Task: estimate the G0W0+BSE result for ZnO2 [Pa-3] (-0.5% biaxial strain in the (110) plane) (remark: doubtful: the k-points may have missed a band edge, or a crossing of bands).
Answer: excitation energy of the lowest-lying bright excitonic state 4.552 eV

Q: What does HSE06+BSE give for delafossite CuAlO2 [R-3m] (+3% biaxial strain in the (10-10) plane)?
A: The excitation energy of the lowest-lying bright excitonic state is 3.520 eV and the index of refraction at 589 nm (excitons included) is 2.469.